Simulation summary

## alpha-UO3 [P-3m1], (10-10) surface, 19.5 Å film
TASK results
E_vac − E_VBM: 7.5 eV

## Sn4PbSe5 [C2/m, #12], (100) surface plane, thickness t = 18.3 Å
HSE06 results
remark: doubtful: the cells may differ in a second way, such as a distortion that only some of them made, so their differences needn't come from the stated change
E_vac − E_VBM: 4.7 eV

## ZrHfSe3Te [C2/m, #12], isolated sheet, 2-layer slab
r2SCAN+D3(BJ) results
remark: doubtful: the cells may differ in a second way, such as a distortion that only some of them made, so their differences needn't come from the stated change
E_vac − E_VBM: 5.5 eV

## CaHOF [Pmn21, #31], (100) surface plane, thickness t = 5.3 Å
HSE06 results
E_vac − E_VBM: 6.2 eV

## NaKTeBr6 [P312, #149], (11-20) surface plane, thickness t = 14.7 Å
GGA-PBEsol results
E_vac − E_VBM: 6.1 eV

## Hf5SSe9 [Cm], sheet, 2 layers
HSE06+D3(BJ) results
E_vac − E_VBM: 6.2 eV

## AlBa3N3 [P63/m, #176], (0001) surface plane, thickness t = 11.1 Å
GGA-PBEsol results
E_vac − E_VBM: 2.9 eV

## RaBe2P2 [I4/mmm], (100) surface, 5.6 Å film
BEEF-vdW results
E_vac − E_VBM: 4.1 eV

## Zn2MgSe2Te [Cm, #8], (010) surface plane, thickness t = 6.2 Å
HSE06 results
E_vac − E_VBM: 6.2 eV

## BiSeBr [P63mc], sheet, 2 layers
r2SCAN-L results
remark: doubtful
E_vac − E_VBM: 6.6 eV

## Al2BaS4, film with its surfaces parallel to the (100) planes, around 8 Å in thickness, indices relative to the ordered structure's axes, outermost S exchanged for Se
optB88-vdW results
E_vac − E_VBM: 6.3 eV

## TaYN2O [Pnma, #62], (001) surface plane, thickness t = 11.0 Å
HSE06 results
E_vac − E_VBM: 5.6 eV

## MnLiF4 [P21/c, #14], (010) surface plane, thickness t = 11.6 Å
HSE06 results
E_vac − E_VBM: 9.1 eV

## SnCu2Br6, neutral vacancy on the bromine sublattice in a sheet, calculated in a cell of 36 atoms
r²SCAN results
E_vac − E_VBM: 5.8 eV

## HgTl2Se2 [Pbam, #55], (010) surface plane, thickness t = 17.1 Å
r²SCAN results
E_vac − E_VBM: 5.3 eV

## WSSe [Pnma], sheet, 1 layer
rVV10 results
E_vac − E_VBM: 5.5 eV

## NiPt2Ti3Ge3 [P3m1, #156], (11-20) surface plane, thickness t = 4.1 Å
r²SCAN results
E_vac − E_VBM: 4.3 eV

## CdBaAsF [P4/nmm, #129], (100) surface plane, thickness t = 13.1 Å
WC results
E_vac − E_VBM: 3.4 eV

## ordered CdS0.6Se0.4 [Immm, #71], (100) surface plane, thickness t = 7.7 Å
HSE06 results
remark: doubtful: this k-mesh is coarse for a metal
E_vac − E_VBM: 5.6 eV

## TaFePb2O6 [I4/m, #87], (100) surface plane, thickness t = 11.2 Å
rMS-RPBEl results
remark: not the ground state
E_vac − E_VBM: 5.0 eV

## Ca2SnTe3 [P-3m1], (11-20) surface, 8.9 Å film
HSE06 results
E_vac − E_VBM: 4.7 eV

## SnVS4 [P21/c, #14], (001) surface plane, thickness t = 6.2 Å
GGA-PBEsol results
E_vac − E_VBM: 4.9 eV

## RuYO3 [Pnma, #62], (001) surface plane, thickness t = 7.7 Å
HSE06 results
E_vac − E_VBM: 4.8 eV

## LiH2N, neutral vacancy on the hydrogen sublattice in a sheet, calculated in a cell of 48 atoms
LDA results
E_vac − E_VBM: 4.5 eV

## diamond cubic Si, (311) surface plane, 13.1 Å slab, dangling bonds saturated with H
HISS results
E_vac − E_VBM: 5.4 eV

## AuLiS2 [C2/m, #12], (110) surface plane, thickness t = 12.6 Å
SCAN results
E_vac − E_VBM: 5.5 eV

## AgYOSe [R-3m, #166], (11-20) surface plane, thickness t = 3.9 Å
r²SCAN results
E_vac − E_VBM: 5.4 eV

## CeS2 [P4/nmm, #129], (100) surface plane, thickness t = 8.0 Å
r²SCAN results
E_vac − E_VBM: 6.6 eV

## CdK2GeO4 [I-4, #82], (100) surface plane, thickness t = 11.8 Å
HISS results
E_vac − E_VBM: 7.3 eV

## IrSbTe [P213, #198], (001) surface plane, thickness t = 9.6 Å
GGA-PBEsol results
E_vac − E_VBM: 4.8 eV

## HgTl2Br4 [C2/m, #12], (001) surface plane, thickness t = 22.2 Å
HSE06 results
E_vac − E_VBM: 6.4 eV

## Pb3Mg2S3Se2 [R-3m, #166], (11-20) surface plane, thickness t = 4.0 Å
AM05 results
E_vac − E_VBM: 5.1 eV